First-principles data

Compound; Space group; Method; Maximum squared thickness-shear coupling factor [%]; Maximum effective transverse piezoelectric coefficient e31,f [C/m²]; Maximum thin-film energy harvesting figure of merit [GPa]
CsCrF4; P-62m; r2SCAN+U and HSE06; 0.0; 0.00; 0
AgBi₂SbS₆; R3, no. 146; r2SCAN+rVV10 and r2SCAN; 27.0; 1.71; 8.8
boron nitride; P6̄m2, no. 187; r2SCAN+rVV10 and r2SCAN; 0.6; 0.43; 3.3
CaMnTeO₆; P312, no. 149; r2SCAN+U and HSE06; 0.8; 0.37; 1.3
Ta2O5; Cm; r2SCAN meta-GGA; 2.8; 1.26; 7.1
BaAg₂SiTeSe₃; P1, no. 1; r2SCAN+rVV10 and r2SCAN; 2.5; 0.37; 1.2
SrWON₂; P1, no. 1; r2SCAN meta-GGA; 34.1; 3.82; 26.7
ZrTiMoO₆; Pc, no. 7; r2SCAN+U and HSE06; 1.2; 0.45; 0.48
TiFeRuGe; F4̄3m, no. 216; r2SCAN meta-GGA; 0.0; 0.11; 0.03
MgNiF4; I41md; r2SCAN+U and HSE06; 0.0; 0.01; 0
Ag₃VSe₂S₂; Cmm2, no. 35; r2SCAN+rVV10 and r2SCAN; 2.8; 0.15; 0.39
YBiO3; R3c; r2SCAN meta-GGA; 49.9; 4.03; 41.8
SnGeS₂; Pmc2₁, no. 26; r2SCAN+rVV10 and r2SCAN; 1.9; 0.41; 0.67
luzonite-type InGa₃As₄; -; r2SCAN+rVV10 and r2SCAN; 0.5; 0.18; 0.3
NiV3O8; P1; r2SCAN+U and HSE06; 1.9; 0.77; 3.9
AgMg₂InSe₄; I4̄2m, no. 121; r2SCAN+rVV10 and r2SCAN; 3.1; 0.25; 0.9
BaZnOTe; P6₃mc, no. 186; r2SCAN+rVV10 and r2SCAN; 2.6; 0.34; 1.4
Sr₂BiInS₅; Cmc2₁, no. 36; r2SCAN+rVV10 and r2SCAN; 2.7; 0.49; 0.93
Sr₄SnS₅; I4, no. 79; r2SCAN+rVV10 and r2SCAN; 0.2; 0.18; 0.16
BaMnIrO₆; P312, no. 149; r2SCAN+U and HSE06; 0.2; 0.22; 0.31
Fe2AsP3; Pm; r2SCAN meta-GGA; 0.0; 0.09; 0.03
AuGaCr₄S₈; F4̄3m, no. 216; r2SCAN and PBEsol+U; 0.3; 0.13; 0.15
Mg₂(AsO₄)F; Cc, no. 9; r2SCAN meta-GGA; 1.5; 0.38; 2.3
MgCdSi₂As₄; I4̄, no. 82; r2SCAN meta-GGA; 0.3; 0.12; 0.1
SrPdTeO6; P312; r2SCAN meta-GGA; 1.7; 0.45; 2.1
VRe₂O₉; Cmc2₁, no. 36; r2SCAN+U+rVV10 and HSE06; 2.1; 0.25; 1.3
SrBi2O4; I41; r2SCAN meta-GGA; 2.7; 0.54; 1.7
stillwellite-type LaSiBO₅; P3₁, no. 144; r2SCAN meta-GGA; 2.1; 0.60; 3.5
Y₃AlSe₆; Cmc2₁, no. 36; r2SCAN+rVV10 and r2SCAN; 0.1; 0.15; 0.21
CoMoTeO6; P21212; r2SCAN+U+rVV10 and HSE06; 0.2; 0.14; 0.1
monoclinic Cu₂SiS₃; Cc, no. 9; r2SCAN meta-GGA; 0.3; 0.11; 0.1
ZnCr₂TiO₆; R3, no. 146; r2SCAN+U and HSE06; 8.4; 1.05; 8.0